[PET-OMat-S (machine-learned potential)] MgNi5Al2 (I4/mmm) (remark: without LO-TO splitting): highest-frequency Γ mode without LO–TO splitting = 391 cm-1
[PET-OMat-S (machine-learned potential)] L21 VFe2Al, +1% biaxial strain in the (001) plane (remark: without LO-TO splitting): highest-frequency Γ mode without LO–TO splitting = 375 cm-1
[PET-OMAD-S (machine-learned potential)] Sr2Ca2Sb2S (I4/mmm) (remark: without LO-TO splitting): highest-frequency Γ mode without LO–TO splitting = 415 cm-1
[MACE-MPA-0 (machine-learned potential)] Ba3Sb2P (P-62m) (remark: without LO-TO splitting): highest-frequency Γ mode without LO–TO splitting = 305 cm-1
[GGA-PBEsol] Al3MoC4 (R-3m) (remark: without LO-TO splitting): highest-frequency Γ mode without LO–TO splitting = 715 cm-1
[r²SCAN] AgCd (Pm-3m), +2.25% biaxial strain in the (001) plane, other dimensions held (remark: without LO-TO splitting): highest-frequency Γ mode without LO–TO splitting = 115 cm-1
[GGA-PBEsol] Cs2AgRhF6 (Fm-3m) (remark: without LO-TO splitting): highest-frequency Γ mode without LO–TO splitting = 467 cm-1
[GGA-PBEsol] K2PdF3Cl (Amm2) (remark: without LO-TO splitting): highest-frequency Γ mode without LO–TO splitting = 511 cm-1